Formula & Case & Method & Result \\
\hline
Ca-doped monoclinic HfO$_{2}$ (P21/c) with Ca on 3.12% of cation sites and charge-compensating vacancies on 1.56% of O sites & in-plane lattice fixed to the polar phase's (001) plane at +1% biaxial strain, most stable orientation of this phase, one Hf$_{31}$CaO$_{63}$ special quasirandom structure & r2SCAN+rVV10 & mean Bader charge on Ca atoms 1.57 e; mean Bader charge on Hf atoms 2.72 e; mean Bader charge on O atoms -1.36 e \\
Ca-doped monoclinic Hf$_{0.5}$Zr$_{0.5}$O$_{2}$ (P21/c) with Ca on 6.25% of cation sites and charge-compensating vacancies on 3.12% of O sites & fully relaxed, single Hf$_{15}$Zr$_{15}$Ca$_{2}$O$_{62}$ SQS & r2SCAN+rVV10 & mean Bader charge on Ca atoms 1.58 e; mean Bader charge on Hf atoms 2.72 e; mean Bader charge on Zr atoms 2.67 e; mean Bader charge on O atoms -1.35 e \\